{"formula": "FE Hf0.5Zr0.5O2(001) (Pca2_1) between Si-terminated CoSi2(001) plates with no voltage across them", "case": "10 cation planes thick, ordered alloy, fluorite-type CoSi2 strained to fit the film, abrupt single-domain model, polarization counted from cubic fluorite, at the interface that the polarization points away from", "xc": "r²SCAN+rVV10", "remark": "not checked against measurements; the electrode is strained by up to 5.1%", "surface density of contacts between the film's O and the electrode's Si [per nm²]": 7.6, "min. contact length (film O to electrode Si) [Å]": 1.68, "mean contact distance between the film's oxygen and the electrode's silicon atoms [Å]": 1.68, "surface density of contacts between the film's Zr and the electrode's Si [per nm²]": 7.6, "min. contact length (film Zr to electrode Si) [Å]": 3.15, "mean contact distance between the film's zirconium and the electrode's silicon atoms [Å]": 3.25}
{"formula": "FE HfO2(001) (Pca2_1) between Si-terminated WSi2(001) plates with no voltage across them", "case": "8 cation planes thick, tetragonal WSi2 strained to fit the film, abrupt single-domain model, polarization counted from cubic fluorite, at the interface that the polarization points toward", "xc": "r²SCAN+rVV10", "remark": "not checked against measurements; the film reconstructed here", "surface density of contacts between the film's O and the electrode's Si [per nm²]": 3.8, "min. contact length (film O to electrode Si) [Å]": 1.71, "mean contact distance between the film's oxygen and the electrode's silicon atoms [Å]": 1.71, "surface density of contacts between the film's Hf and the electrode's Si [per nm²]": 17.2, "min. contact length (film Hf to electrode Si) [Å]": 2.64, "mean contact distance between the film's hafnium and the electrode's silicon atoms [Å]": 2.94}